Simulation summary

At the HLE16 level, cubic CdF6MgRb2 in Fm-3m ((001) in-plane biaxial strain of +1%) (remark: doubtful) shows a hole effective mass (harmonic mean over directions) of 4.771 m0.

At the SCAN+rVV10 level, hexagonal C9Ca9SeTe2 in P-62m shows a hole effective mass (harmonic mean over directions) of 0.488 m0.

According to rVV10, 1T-PtS2 in P-3m1 (remark: doubtful: the gap is so narrow that the bands may be inverted) has a hole effective mass (harmonic mean over directions) of 0.659 m0.

At the r²SCAN level, monoclinic Cd5S3Te3Zn in Cm shows a hole effective mass (harmonic mean over directions) of 0.298 m0.

At the r2SCAN+rVV10 level, orthorhombic PSeSn in Pnna ((001) in-plane biaxial strain of -3%) shows a hole effective mass (harmonic mean over directions) of 0.586 m0, an energy relative to the unstrained structure of 13.38 meV/atom and an avg. in-plane stress (+ = tension) of -2.638 GPa.

According to MVS, tetragonal O2Sr in I4/mmm (under an applied pressure of 3 GPa) (remark: doubtful) has a hole effective mass (harmonic mean over directions) of 2.325 m0.

According to GGA-PBEsol, K2LiGaF6 in Fm-3m (at 7.5 GPa) (remark: doubtful) has a hole effective mass (harmonic mean over directions) of 2.286 m0.

According to r2SCAN+rVV10, rhombohedral In2MgS4 in R-3m has a hole effective mass (harmonic mean over directions) of 0.974 m0.